Simulation summary

* V2Co2GaSb (I-42d): r2SCAN shifted to the HSE06 gap long-wavelength limit of the optical refractive index n∞ 4.70, ε∞ 22.1, RI at 589 nm 8.63, double refraction at long wavelengths 0.006, birefringence (λ = 589 nm) 0.465, energy at which direct absorption first reaches 1 per micrometre 1.76 eV
* C7H7NO4 (Pna21, #33): r2SCAN+rVV10 shifted to the HSE06 gap long-wavelength limit of the optical refractive index n∞ 1.79, ε∞ 3.22, RI at 589 nm 1.87, double refraction at long wavelengths 0.307, birefringence (λ = 589 nm) 0.346, constringence 12